DFT results

In3ScC3 (No. 187) was studied in DFT (PBEsol), where its cell volume per atom equals 17.5 Å³/atom.